DFT results

Calculations on ScSbO4 [P21/c, monoclinic] with HSE06 yield a calculated bandgap energy of 4.1 eV.